Calculated properties

Formula; Space group; Functional; Volume [Å³/atom]
SrIrPdGa2; P4/nmm; r²SCAN; 19.4